DFT results

BLYP gives PbSn2Si3Ge6 (space group Cm) a density of states within about 0.4 eV of the Fermi energy of 0.069 states/eV per atom.
GGA-PBE gives WGe2SiO8 (space group Cmm2) a density of states within about 0.4 eV of the Fermi energy of 0.238 states/eV per atom.
GGA-PBEsol gives L11 PtCo a density of states within about 0.4 eV of the Fermi energy of 1.130 states/eV per atom, an electron spin polarization in an energy window around E_F of -61.36 % and a largest on-site spin moment of 1.860 Bohr magnetons. Measurements on PtCo (CuAuI type, P4/mmm) find an ordered moment of 1.6 μB (for Co, atomically ordered).
LDA predicts that GeSi4C (space group Imm2) has a density of states within about 0.4 eV of the Fermi energy of 0.084 states/eV per atom.
r²SCAN+D3(BJ) gives a neutral Se monovacancy (site 5 of 6) in W3NbS2Se6 (space group P3m1) (36 atoms per supercell) a density of states within about 0.4 eV of the Fermi energy of 0.241 states/eV per atom.
r²SCAN predicts that AlGaNi8Y2 (space group Cmmm) has a density of states within about 0.4 eV of the Fermi energy of 0.608 states/eV per atom.
PBE+D3(BJ) gives TiTe2 (space group C2/m) a density of states within about 0.4 eV of the Fermi energy of 0.487 states/eV per atom, a Drude ħω_p (rms average over x, y and z) of 3.474 eV and an orientation-averaged ρλ product of 20.70 10⁻¹⁶ Ω m².
GGA-PBE gives a neutral As monovacancy in Ni2SrAs2 (space group I4/mmm) (biaxially strained by +1.2% in the (001) plane (ordered-cell indices), supercell of 25 atoms) a density of states within about 0.4 eV of the Fermi energy of 0.581 states/eV per atom.